DFT results

freestanding (0001)-oriented film of wurtzite GaN (P63mc, 7 cation layers thick), 2×2 cell, with 3 × (OH⁻ added on the positive face and H⁺ added on the negative face), doped with 1 Sc for Ga per 35 Å² cell, dopants in the outermost cation layer at the polarization's negative face | r²SCAN+rVV10 (remark: not checked against measurements) | mean change on doping in the bond vectors of cation layer 7 (counted from the polarization's positive face): 0.09 Å
freestanding (0001)-oriented film of wurtzite ZnO (P63mc, 7 cation layers thick), 2×2 cell, with 2 × (OH⁻ added on the positive face and H⁺ added on the negative face), doped with 1 In for Zn and 1 N for O per 36 Å² cell, dopants in the outermost cation layer at the polarization's positive face | r²SCAN+rVV10 (remark: not checked against measurements) | mean change on doping in the bond vectors of cation layer 7 (counted from the polarization's positive face): 0.00 Å